Simulation summary

Li2TaNbS6 (R3) / GW (G0W0@PBEsol) / theoretical band gap: 1.46 eV
Sc2PbSnO6 (R3), Mn_Sc defect (site 1 of 2), sublattice concentration 1/6 / PBEsol / lattice constant a: 5.521 Å / lattice constant c: 14.51 Å / mean distance from the doped site to its 6 nearest neighbours: 2.040 Å / change in volume per atom: -1.617 %
double perovskite Ba2LiOsO6, Sr_Ba defect, 25% Sr-doped / PBE (remark: doubtful) / density of states within about 0.4 eV of the Fermi level: 0.384 states/eV per atom / spin polarisation near the Fermi level: 28.99 %
Nb2WMo2 (C2/m), (001) slab, thickness t = 8.2 Å / PBEsol / surface energy: 3.37 J/m2
Mo2SSeTe2 (P3m1), Sb_Te defect (site 2 of 2), 12.5% Sb-doped / LDA / theoretical gap between filled and empty levels: 0.000 eV
ZrTiSi4 (F222), (110) slab, thickness t = 6.4 Å / PBE / mean distance to the nearest neighbour: 2.504 Å / distance between the film's outermost nuclei: 5.714 Å / shortest distance between two atoms: 2.433 Å
Na3Ag2Cl5 (Immm), V_Na^0 defect (site 1 of 2), 30-atom simulation cell, with respect to the elemental phases / PBE+D3 (remark: doubtful: it includes the strain energy of another functional's geometry) / defect formation energy: 3.88 eV
ScInN2 (R-3m), V_N^0 defect (next to 6 Sc), 32-atom simulation cell, with respect to the elemental phases / SevenNet-0 (machine-learned potential) / defect formation energy: 4.23 eV